Calculated properties

Q: What does r²SCAN+rVV10 give for a Si dangling bond (backed by three Si, a centre of the Pb family) near the interface of SiO2 on Si(001) (0.9 Å into the Si from interface 1, total charge 0, reaction: Si-H + H′2 → Si-H′ + HH′) (remark: one path at one site in one model; the same calculation in HSE06 missed its lab check)?
A: The E_IS − [E(neutral passivated site) + E(H₂, gas)] is 0.00 eV, the transition-state energy E_TS referenced to the isolated neutral passivated dangling bond and H₂(g) is 2.64 eV and the ΔE of the final state (reference: passivated site alone at q = 0 and free H₂) is 0.15 eV.

Task: estimate the HSE06 hybrid DFT result for substitutional Cd in cubic diamond (C) (charge 0, spin 1, about C3v symmetry, nucleus: Cd with 12 C at 1.89 to 2.57 Å, part of the defect, 1.92 Å from the atom with the most spin) (remark: the isotropic part lacks core polarization).
Answer: smallest-magnitude principal value of the ¹¹¹Cd hyperfine tensor 302 MHz, middle-magnitude eigenvalue of the ¹¹¹Cd hyperfine tensor A 302 MHz and cadmium-111 principal hyperfine constant largest in magnitude 551 MHz